DFT results

compound	system	theory	smallest bonded Si–Co distance [Å]	largest bonded Si–Co distance [Å]	lower end of the Si–Si bond-length range [Å]	longest Si–Si bond length [Å]	length of the Si–Si bond to the adsorbate [Å]
(111)-oriented CoSi₂ with a bare surface ending in the atomic planes Si, Co, Si	surface Si atom (bonded to 3 Co and 2 Si, and to Si of the adsorbate; level with the adsorbate-free surface's top heavy atom) beside intact adsorbed SiH2, areal coverage of 0.91 per square nanometer	r²SCAN+rVV10	2.23	2.35	2.58	2.61	2.37